DFT results

hexagonal Sc3GaO (P63/mmc, #194), Sn incorporated on the Ga sublattice, substituted fraction x = 1/6 by r²SCAN+SOC -> mean density of states in a window of roughly ±0.4 eV centred on E_F 0.778 states/eV per atom
tetragonal Pt5Al (P4/mmm, #123), (110) slab, film 7.9 angstroms in thickness by PET-OMat-S (machine-learned potential) -> E_surf 1.73 J/m2
monoclinic Sc5CCl8 (C2/m, #12), I incorporated on the Cl sublattice (site 2 of 4), substituted fraction x = 1/16 by mBEEF -> mean density of states in a window of roughly ±0.4 eV centred on E_F 0.338 states/eV per atom
Ag2CrGaF8 (Cmmm), (010) surface, 11.4 Å film by DFT-HSE06 -> magnetic moment 0.25 μ_B/atom
A15 Cr, (001) slab, film 10.7 angstroms in thickness by DFT-HSE06 (remark: doubtful: it includes the strain energy of another functional's geometry) -> E_surf 4.10 J/m2 [measured: Cr (Im-3m): mean surface energy 2.3 J/m² (solid-vapor, at the melting point)]
Ag8Cu, film, in (100) orientation,, around 9 Å thick, {731} surface in the parent cubic setting, substitutional Au on the outermost Ag sites by WC (remark: doubtful) -> mean density of states in a window of roughly ±0.2 eV centred on E_F 0.261 states/eV per atom
MgMoF5 (C2/c) by DFT-HSE06 (remark: not the ground state) -> computed widest DOS gap near the Fermi level E_F 3.474 eV, computed E_LUMO − E_HOMO 3.474 eV, maximum spin magnetic moment on a single atom 2.618 Bohr magnetons
Nb2W5Mo5 (C2/m), neutral W vacancy (next to 6 Mo and 2 W), 36-atom cell by MS-PBEl -> mean density of states in a window of roughly ±0.4 eV centred on E_F 0.564 states/eV per atom
tetragonal FeRh4 (I4/mmm, #139), (101) slab, film 7.9 angstroms in thickness by DFT-PBEsol (remark: not the ground state) -> E_surf 2.75 J/m2
In2GeTe (I-42d), Sn substituting for Ge, 1 in 8 by DFT-HSE06 -> computed widest DOS gap near the Fermi level E_F 0.353 eV, computed E_LUMO − E_HOMO 0.353 eV
L12 PtNi3 (Pm-3m, #221), Ir incorporated on the Pt sublattice, substituted fraction x = 1/8 by DFT-HSE06 (remark: doubtful: the cells may be in different spin or electronic states, so their differences needn't come from the stated change) -> mean density of states in a window of roughly ±0.4 eV centred on E_F 0.376 states/eV per atom, near-E_F spin polarization -55.98 %, M_tot per cell 26.46 Bohr magnetons, maximum spin magnetic moment on a single atom 1.158 Bohr magnetons
tetragonal ordered In0.5Ga0.5Sb (I-42d, #122), Al incorporated on the In sublattice, substituted fraction x = 1/8 by DFT-HSE06 -> computed widest DOS gap near the Fermi level E_F 0.584 eV, computed E_LUMO − E_HOMO 0.584 eV [measured: undoped In0.5Ga0.5Sb (alloy, F-43m): band gap 0.43 eV]
orthorhombic Sn3ZnO4 (Amm2, #38), two-dimensional crystal, 2-layer by r²SCAN+D3(BJ) (remark: doubtful) -> electron affinity (EA) 2.86 eV
monoclinic Rh2AlGaGe (Cm, #8) by PET-OMat-S (machine-learned potential) -> mean atomic volume 15.8 Å³ per atom
Ni2AuZn, film, in (100) orientation,, ca. 8 Å thick, in the ordered crystal's own setting, outermost Au sites occupied by Ag by DFT-PBEsol (remark: doubtful: the cells may differ in a second way, such as a distortion that only some of them made, so their differences needn't come from the stated change) -> vacuum work function 4.76 eV
auricupride (AuCu3) by r²SCAN+D3(BJ)+SOC -> mean density of states in a window of roughly ±0.4 eV centred on E_F 0.274 states/eV per atom
orthorhombic OsOF3 (Cmcm, #63), two-dimensional crystal, 1 layer thick by optPBE-vdW -> computed E_gap 0.00 eV
tetragonal ordered Cd0.4Hg0.4Zn0.2Te (I-4m2, #119), (100) slab, film 6.8 angstroms in thickness by BEEF-vdW -> computed min. direct gap 0.921 eV
tetragonal HfCuAl5 (P4/mmm, #123) by HISS -> mean density of states in a window of roughly ±0.4 eV centred on E_F 0.334 states/eV per atom
pyrite PdN2 (Pa-3, #205), (001) slab, film 12.1 angstroms in thickness by DFT-PBEsol (remark: doubtful: the cells may differ in a second way, such as a distortion that only some of them made, so their differences needn't come from the stated change) -> E_surf -1.20 J/m2
triclinic Zr3Pd4Sb4 (P1, #1), neutral interstitial Zr, periodic cell with 33 atoms by HISS -> mean density of states in a window of roughly ±0.4 eV centred on E_F 0.320 states/eV per atom
orthorhombic Ti2Ta2Zn (Fmmm, #69), (010) slab, film 8.7 angstroms in thickness by PET-OMat-S (machine-learned potential) -> E_surf 1.75 J/m2
orthorhombic Sc6Au5Ag (Cmmm, #65), (010) slab, film 7.2 angstroms in thickness by DFT-PBEsol -> mean density of states in a window of roughly ±0.2 eV centred on E_F 1.063 states/eV per atom
hexagonal CaSO4 (P6422, #181), Mg incorporated on the Ca sublattice, substituted fraction x = 1/6 by DFT-HSE06 -> computed widest DOS gap near the Fermi level E_F 7.445 eV, computed E_LUMO − E_HOMO 7.445 eV